Computed values

1. monoclinic Sc₃RuSi₃ (scandium ruthenium silicide) in #12: r²SCAN nearest neighbours (Ru–Si) 2.33 Å, nearest neighbours (Si–Si) 2.44 Å, nearest neighbours (Sc–Si) 2.76 Å
2. Li5Pd6Sn in Cmmm: r²SCAN nearest neighbours (Li–Pd) 2.55 Å, nearest neighbours (Pd–Sn) 2.66 Å
3. SrMg3Ga2 in C2/m: r²SCAN nearest neighbours (Ga–Ga) 2.44 Å, nearest neighbours (Mg–Ga) 2.73 Å, nearest neighbours (Sr–Ga) 3.41 Å
4. orthorhombic intermetallic Hf₄RhCu₃ in #47: r²SCAN nearest neighbours (Hf–Cu) 2.76 Å, nearest neighbours (Hf–Rh) 2.80 Å
5. orthorhombic intermetallic Sr₂FeIr₂ in #71: r²SCAN nearest neighbours (Fe–Ir) 2.55 Å, nearest neighbours (Sr–Ir) 3.16 Å
6. tetragonal CaMnNiGe₂ (calcium manganese nickel germanide) in #119: r²SCAN nearest neighbours (Mn–Ge) 2.45 Å, nearest neighbours (Ni–Ge) 2.45 Å, nearest neighbours (Ca–Ge) 3.12 Å
7. cubic intermetallic CaLaCuAu in #216: r²SCAN nearest neighbours (Ca–Au) 3.16 Å, nearest neighbours (Ca–Cu) 3.16 Å, nearest neighbours (La–Cu) 3.16 Å
8. NaLiCO3 in P1: r²SCAN nearest neighbours (C–O) 1.28 Å, nearest neighbours (Li–O) 1.86 Å, nearest neighbours (Na–O) 2.30 Å
9. Rb5Pu3O12 in P-62m: r²SCAN+U nearest neighbours (Pu–O) 1.85 Å, nearest neighbours (Rb–O) 2.87 Å
10. trigonal RbPu₂Br₆ (rubidium plutonium bromide) in #162: r²SCAN+rVV10 nearest neighbours (Pu–Br) 2.94 Å, nearest neighbours (Rb–Br) 3.38 Å
11. tetragonal ScGe₂TaO₈ in #119: r²SCAN nearest neighbours (Ge–O) 1.74 Å, nearest neighbours (Ta–O) 2.03 Å, nearest neighbours (Sc–O) 2.10 Å
12. tetragonal intermetallic MgCu₈ in #139: r²SCAN nearest neighbours (Cu–Cu) 2.50 Å, nearest neighbours (Mg–Cu) 2.61 Å
13. monoclinic Tl₂GaPaCl₈ (thallium gallium protactinium chloride) in #10: r²SCAN+rVV10 nearest neighbours (Pa–Cl) 2.55 Å, nearest neighbours (Ga–Cl) 2.80 Å, nearest neighbours (Tl–Cl) 2.91 Å
14. tetragonal Al₂Ir₂Fe₂TiZr in #115: r²SCAN nearest neighbours (Fe–Al) 2.59 Å, nearest neighbours (Ir–Al) 2.59 Å, nearest neighbours (Ti–Fe) 2.59 Å, nearest neighbours (Ti–Ir) 2.59 Å, nearest neighbours (Zr–Fe) 2.67 Å
15. orthorhombic intermetallic Mg₅In₂Ga₂ in #64: r²SCAN nearest neighbours (Ga–Ga) 2.50 Å, nearest neighbours (Mg–Ga) 2.69 Å, nearest neighbours (Mg–In) 3.03 Å
16. Ac6ZnSi2S14 in P3: r²SCAN+rVV10 nearest neighbours (Si–S) 2.10 Å, nearest neighbours (Zn–S) 2.26 Å, nearest neighbours (Ac–S) 2.92 Å
17. ScGe2 in I41/amd: r²SCAN nearest neighbours (Ge–Ge) 2.54 Å, nearest neighbours (Sc–Ge) 2.80 Å
18. rhombohedral Sc₈GeTe₄Se₃ in #166: r²SCAN nearest neighbours (Sc–Ge) 2.66 Å, nearest neighbours (Sc–Se) 2.71 Å, nearest neighbours (Sc–Te) 2.96 Å
19. orthorhombic intermetallic Ba₂Pd₃Zn in #25: r²SCAN nearest neighbours (Pd–Zn) 2.49 Å, nearest neighbours (Pd–Pd) 2.68 Å, nearest neighbours (Ba–Pd) 3.33 Å
20. triclinic CsSrCu₂Cl₆ (cesium strontium copper chloride) in #2: r²SCAN+U+rVV10 nearest neighbours (Cu–Cl) 2.24 Å, nearest neighbours (Sr–Cl) 2.87 Å, nearest neighbours (Cs–Cl) 3.37 Å
21. tetragonal intermetallic Pt₁₅ZnSn₄ in #123: r²SCAN nearest neighbours (Pt–Pt) 2.75 Å, nearest neighbours (Pt–Zn) 2.75 Å, nearest neighbours (Pt–Sn) 2.80 Å
22. monoclinic ScPdP (scandium palladium phosphide) in #11: r²SCAN nearest neighbours (Pd–P) 2.43 Å, nearest neighbours (Sc–P) 2.66 Å
23. orthorhombic Ag₃RhF₈ (silver rhodium fluoride) in #21: r²SCAN nearest neighbours (Rh–F) 1.94 Å, nearest neighbours (Ag–F) 2.10 Å
24. cubic intermetallic LiLuCuAl in #216: r²SCAN nearest neighbours (Li–Al) 2.76 Å, nearest neighbours (Li–Lu) 2.76 Å, nearest neighbours (Lu–Cu) 2.76 Å
25. tetragonal La₂PdAgSb₄ (lanthanum palladium silver antimonide) in #115: r²SCAN+rVV10 nearest neighbours (Ag–Sb) 2.76 Å, nearest neighbours (Pd–Sb) 2.76 Å, nearest neighbours (Sb–Sb) 3.15 Å, nearest neighbours (La–Sb) 3.30 Å
26. monoclinic CsAlThTe₄ (cesium aluminum thorium telluride) in #11: r²SCAN+rVV10 nearest neighbours (Al–Te) 2.57 Å, nearest neighbours (Th–Te) 3.12 Å, nearest neighbours (Cs–Te) 3.66 Å
27. RhPd2Pt2 in C2/m: r²SCAN nearest neighbours (Pt–Pt) 2.74 Å, nearest neighbours (Pd–Pd) 2.75 Å, nearest neighbours (Rh–Pt) 2.76 Å
28. orthorhombic YMgSi₂ (yttrium magnesium silicide) in #62: r²SCAN nearest neighbours (Si–Si) 2.39 Å, nearest neighbours (Mg–Si) 2.59 Å, nearest neighbours (Y–Si) 3.00 Å
29. monoclinic Nb₂Se₃ (niobium selenide) in #11: r²SCAN+rVV10 nearest neighbours (Nb–Se) 2.55 Å
30. trigonal Cs₃ErAs₂O₈ in #164: r²SCAN nearest neighbours (As–O) 1.67 Å, nearest neighbours (Er–O) 2.22 Å, nearest neighbours (Cs–O) 2.89 Å
31. ZnSnTeO6 in P-31c: r²SCAN nearest neighbours (Te–O) 1.93 Å, nearest neighbours (Zn–O) 2.07 Å, nearest neighbours (Sn–O) 2.09 Å
32. tetragonal V₄Co₅Sb₅ (vanadium cobalt antimonide) in #82: r²SCAN nearest neighbours (V–Co) 2.35 Å, nearest neighbours (Co–Sb) 2.44 Å